According to r²SCAN, Ti2B2N in P-6m2 has a formation energy of -1.38 eV atom⁻¹. According to r²SCAN, CaCu4P2 in R-3m has a formation energy of -0.48 eV atom⁻¹.